Q: What does optB88-vdW//rev-vdW-DF2 give for the bond-breaking step that turns adsorbed CH3I into adsorbed CH3 plus iodine adatom on Al/Rh-terminated RhAl(110) (remark: the same calculation in rev-vdW-DF2 missed its lab check)?
A: The activation energy (Ea) relative to the adsorbed reactant state is 0.68 eV and the TS energy vs. gas-phase reactant is -0.24 eV.